Q: What does HSE06 give for HfRh3B [Pm-3m]?
A: The computed band gap is 0.00 eV.

Q: What does HSE06 give for BaRhSi3 [I4mm]?
A: The density of states within about 0.2 eV of the Fermi level is 0.327 states/eV per atom.

Task: estimate the LDA result for KAuCl2 [R-3m].
Answer: mean electron mass 0.68 electron masses

Q: What does r²SCAN give for BaSiF6 [R-3m] (under uniaxial strain of +3% in the [0001] direction) (remark: without LO-TO splitting)?
A: The top optical phonon is 710 cm⁻¹.